First-principles data

Si5GeP8 [Pm]
functional: PBEsol
mean bond length between the P site and its 3 nearest neighbours: 2.270 Å